* ZnCu2CaBa2O6 (P4/mmm): r2SCAN Ba phonon band center 107 cm-1, Ca phonon band center 217 cm-1, Cu phonon band center 223 cm-1, Zn phonon band center 176 cm-1, O phonon band center 355 cm-1
* hexagonal ZrO (P-62m): r2SCAN Zr phonon band center 222 cm-1, O phonon band center 441 cm-1
* VBaF6 (P-1): r2SCAN+U Ba phonon band center 88 cm-1, V phonon band center 369 cm-1, F phonon band center 281 cm-1
* Rb2Ni(H2P2O7)2·2H2O (P-1): r2SCAN+U Rb phonon band center 71 cm-1, Ni phonon band center 214 cm-1, H phonon band center 1631 cm-1, P phonon band center 634 cm-1, O phonon band center 498 cm-1
* Ruddlesden-Popper distrontium iridium tetroxide: r2SCAN phonon band centre 278 cm-1, Θ_D from the first moment of the phonon DOS 533 K, largest gap in the phonon spectrum 70 cm-1, energy of zero-point lattice vibrations 51.7 meV/atom, c_V(298 K) 0.339 J/(g K)
* Zn2CrN3 (Cmc21): r2SCAN Zn phonon band center 170 cm-1, Cr phonon band center 341 cm-1, N phonon band center 510 cm-1
* Al2FeTeO8 (Cmmm): r2SCAN+U Fe phonon band center 366 cm-1, Al phonon band center 402 cm-1, Te phonon band center 268 cm-1, O phonon band center 520 cm-1
* CoYF5 (C2/c): r2SCAN+U Y phonon band center 200 cm-1, Co phonon band center 228 cm-1, F phonon band center 271 cm-1